Computed values

hexagonal Y3Ni2PtIn3 [P-62m, hexagonal] | r2SCAN | mean Bader basin volume (Y) 16.0 Å³ | mean Bader basin volume (Ni) 22.4 Å³ | mean Bader basin volume (Pt) 25.0 Å³ | mean Bader basin volume (In) 23.0 Å³
tetragonal Ba3MnTa4O15 [P4/mbm, tetragonal] | r²SCAN+U | electron mass (along c) 0.21 m_e
monoclinic AuIn2PuO8 [C2/m, monoclinic] | r2SCAN | nearest neighbours (Pu–O) 1.82 Å | nearest neighbours (Au–O) 1.98 Å | nearest neighbours (In–O) 2.12 Å
Sr2VN3 [Cmcm] | r2SCAN | elastic constant (C11) 156 GPa | elastic constant (C12) 79.6 GPa | elastic constant (C13) 54.1 GPa | elastic constant (C22) 153 GPa | elastic constant (C23) 49.6 GPa | elastic constant (C33) 180 GPa
tetragonal V2Rh9Zn [P4/mmm, tetragonal] | r2SCAN | shear modulus 133 GPa | Young's modulus 340 GPa | Poisson ratio 0.28 | density 11.2 g/cm³ | hydrostatic bulk modulus 256 GPa | universal anisotropy index 0.42
monoclinic RbMgMnCl5 [C2/c, monoclinic] | r²SCAN+U+rVV10 | mean Bader basin volume (Rb) 27.4 Å³ | mean Bader basin volume (Mg) 5.6 Å³ | mean Bader basin volume (Mn) 14.2 Å³ | mean Bader basin volume (Cl) 33.4 Å³
Ni2PdCu9 [P4/mmm] | r2SCAN | interband ε2 (3 eV) 9.1 | interband ε2 (5 eV) 6.6
Hf3NiAl3Ge2 [P-62m] | r2SCAN | quadrupole coupling size (Ni) 14.7 MHz | highest NQR line (Ni) 7.37 MHz | field gradient Vzz (Al) -1.64 ×10²¹ V/m² | field gradient's asymmetry (Al) 0.67 | quadrupole coupling size (Al) 5.82 MHz | highest NQR line (Al) 1.62 MHz
tetragonal LaZr2Pt2 [I4/mmm, tetragonal] | r2SCAN | mean Bader basin volume (La) 24.5 Å³ | mean Bader basin volume (Zr) 15.6 Å³ | mean Bader basin volume (Pt) 31.0 Å³
insizwaite (PtBi2) | r²SCAN+rVV10 | unscreened plasma energy of free electrons 3.34 eV | lowest plasmon 14.52 eV | plasmonic quality −ε1/ε2 at 633 nm 0.04 | sunlight absorbed by an opaque piece 36 % | daylight through a 10 nm film 13 % | mean interband ε2 from 800 to 2500 nm 45
Sc3Co2Ga4 [C2/m] | r2SCAN | nearest neighbours (Co–Ga) 2.34 Å | nearest neighbours (Sc–Co) 2.76 Å | nearest neighbours (Sc–Ga) 2.85 Å
orthorhombic Y5MgAu6 [Immm, orthorhombic] | r2SCAN | absorption of a small sphere in water (400 to 700 nm) 30 μm²/μm³ | absorption of a small sphere in water (700 to 1350 nm) 5.6 μm²/μm³